We ran r²SCAN molecular dynamics on the recoil ejection of SiCl from the surface of Si(100)-(2×1), with one OH and one H on each dimer, and every OH on the same side of the row, then modified (OH replaced by Cl: 0.8 per nm²) (kick along the outward normal to the group SiCl as a whole, which has 3 Si-Si bonds to the surface and whose Si lies 2.10 Å below the highest atom, 1.18 nm² cell at 0 K, one trajectory after a recoil of 10.16 eV) and found that its Δz(SiCl, t = 10.3 fs) is 0.56 Å, its Δz(SiCl, t = 19.3 fs) is 1.01 Å, its Δz(SiCl, t = 31.3 fs) is 1.51 Å, its Δz(SiCl, t = 46.3 fs) is 2.03 Å, its Δz(SiCl, t = 62.8 fs) is 2.50 Å and its Δz(SiCl, t = 85.3 fs) is 3.02 Å.